According to PBEsol, Sn2VTe4 in P-1 has a density of states within about 0.4 eV of the Fermi level of 0.563 states/eV per atom and a largest spin moment on one atom of 2.107 μB.
At the WC level, CuPbSiP3 in Cm shows a density of states within about 0.4 eV of the Fermi level of 0.235 states/eV per atom.
At the PBEsol+SOC level, CoMn₂Pd₉ in P4/mmm, No. 123 shows a density of states within about 0.4 eV of the Fermi level of 1.071 states/eV per atom, a largest spin moment on one atom of 3.823 μB and a largest orbital moment on one atom, in size of 0.116 μB.
According to AM05, copper zinc germanium sulfide in Ama2, No. 40 ((100) biaxial strain, ε = +1.5%) has a density of states within about 0.4 eV of the Fermi level of 0.307 states/eV per atom.
At the HSE06 level, Ag₄ScSr₂YZn₄ in C2/m, No. 12 (shear strain of +1.12% between the [001] and [010] directions) shows a density of states within about 0.4 eV of the Fermi level of 0.644 states/eV per atom, an energy relative to the unstrained cell of 0.061 meV/atom and a shear stress of 0.094 GPa.
At the HSE06 level, AgCo₇Ta₄ in R3̄m, No. 166 shows a density of states within about 0.4 eV of the Fermi level of 0.518 states/eV per atom, a spin polarisation near the Fermi level of 13.76 % and a largest spin moment on one atom of 2.105 μB.
According to r²SCAN, AlCo₃Sc₂ in P6₃/mmc, No. 194 (keeping the Sc₂Co₃In lattice) has a density of states within about 0.4 eV of the Fermi level of 0.704 states/eV per atom, a spin polarisation near the Fermi level of -23.66 %, a shear modulus (Hill average) of 32.02 GPa, a Young's modulus (Hill average) of 85.09 GPa, an elastic constant C11 of 190.4 GPa and an elastic constant C12 of 57.50 GPa.
At the r2SCAN+rVV10 level, CoFe₄Ni₁₅ in P4/mmm, No. 123 shows a density of states within about 0.4 eV of the Fermi level of 0.707 states/eV per atom, a spin polarisation near the Fermi level of -59.60 % and a largest spin moment on one atom of 3.216 μB.
At the r2SCAN+rVV10 level, Mo₃NbSe₇Te in P3m1, No. 156 ((0001) biaxial strain, ε = +2%) (remark: doubtful: the average over energy may be far from the value at the Fermi level itself, and can even change the other way) shows a density of states within about 0.4 eV of the Fermi level of 0.237 states/eV per atom.
According to HSE06, SSnTe in F4̄3m, No. 216 (keeping the ReSTe lattice) has a density of states within about 0.4 eV of the Fermi level of 0.224 states/eV per atom.
According to LDA, C4N5O3 in P-1 (at 4.5 GPa) has a density of states within about 0.4 eV of the Fermi level of 0.192 states/eV per atom.
At the r²SCAN level, Ti7Rh6 in R-3m shows a density of states within about 0.4 eV of the Fermi level of 1.007 states/eV per atom.